{"formula": "O vacancy with added N near the interface of amorphous HfO2 on monolayer WSe2", "case": "2.0 angstroms inside the HfO2 (amorphous) from interface 1", "xc": "HISS", "remark": "one site in one model; a metastable level in HSE06; includes a wider rearrangement of the stack; the same calculation in HSE06 missed its lab check", "E_t − E_V (+1/0, ML WSe2) [eV]": 0.46}